Simulation summary

Crystal, Symmetry, Theory, Result
Ru2Ni3Pt5Pd2, "Imm2, no. 44", DFT-PBEsol, mean distance from Ni to its 12 nearest neighbours 2.673 Å
FeCoNi5Pt, "Immm, no. 71", DFT-r2SCAN, mean distance from Ni to its 12 nearest neighbours 2.535 Å
Fe2PtNi6, C2/m, DFT-PBEsol, mean distance from Ni to its 12 nearest neighbours 2.502 Å
Co10Ni3Pt3, Imm2, DFT-r2SCAN, mean distance from Ni to its 12 nearest neighbours 2.535 Å
Ni3PdCu, "Cmcm, no. 63", DFT-PBEsol, mean distance from Ni to its 12 nearest neighbours 2.530 Å
Fe4Pt3CuNi, "Cm, no. 8", DFT-PBEsol, mean distance from Ni to its 12 nearest neighbours 2.607 Å; mean distance from Cu to its 12 nearest neighbours 2.619 Å
RhCo2NiAg2, P1, DFT-PBEsol, mean distance from Ni to its 12 nearest neighbours 2.610 Å
MnPd4Cu3Ni, "Fmm2, no. 42", DFT-PBEsol, mean distance from Ni to its 12 nearest neighbours 2.613 Å
MgPt4Ni3Pd, Fmm2, DFT-PBEsol, mean distance from Ni to its 12 nearest neighbours 2.655 Å
Mn4Co3Ni, "Fmm2, no. 42", DFT-PBEsol, mean distance from Ni to its 12 nearest neighbours 2.427 Å